r2SCAN meta-GGA run on a-InGaZnO4 at a low density of 4.75 g/cm³, O atom (bonded to 2 In and 1 Ga; 2.74 Å from the defect) at an O vacancy holding one H (charge +1; as H on metal; the missing O was bonded to 2 In and 1 Ga; nearest metals Ga at 1.7 Å, In at 2.0 Å, In at 2.4 Å, Ga at 3.3 Å and Zn at 3.8 Å) (remark: such values missed their lab check; a learned potential made the glass) finished: nuclear quadrupole coupling constant C_Q of ¹⁷O = 5.54 MHz, EFG asymmetry parameter η = 0.30